crystal & space group & theory & remark & top optical phonon [cm-1] \\
\hline
Zn7Cu2La3 & C2/m & MACE-MPA-0 (machine-learned potential) & without LO-TO splitting & 170 \\
SnPd5 & R32 & GGA-PBEsol & without LO-TO splitting & 211 \\
YCu2Ga2 & P4/nmm & LDA & without LO-TO splitting & 264 \\
Al2Ni3 & Fdd2 & MACE-MPA-0 (machine-learned potential) & without LO-TO splitting & 334 \\
Ni3Co2 & I4/mmm & EAM (force field) & without LO-TO splitting & 309 \\
Hf4SiP & P4/mcc & PET-OMAD-S (machine-learned potential) & without LO-TO splitting & 341 \\
V5Mo3 & P4/mmm & GGA-PBEsol & without LO-TO splitting & 305 \\
Al2ZnPtY & I4mm & GGA-PBEsol & without LO-TO splitting & 336 \\
NiTa2Si2 & C2/m & MACE-MPA-0 (machine-learned potential) & without LO-TO splitting & 471 \\
LaAg4Al2 & I4/mmm & GGA-PBEsol & without LO-TO splitting & 355 \\
Au3Ag2CuIn2 & Cm & r²SCAN & without LO-TO splitting & 179 \\
AgCo3Nb2 & Ama2 & GGA-PBEsol & without LO-TO splitting & 337 \\
MoW4Ta & P2_1/m & MACE-MPA-0 (machine-learned potential) & without LO-TO splitting & 242 \\
Pt5Mn & Cmmm & GGA-PBEsol & without LO-TO splitting & 219 \\
Sn4Ag3 & C2/m & GGA-PBEsol & without LO-TO splitting & 157 \\
TaNb2VN4 & P3m1 & GGA-PBEsol & without LO-TO splitting & 635 \\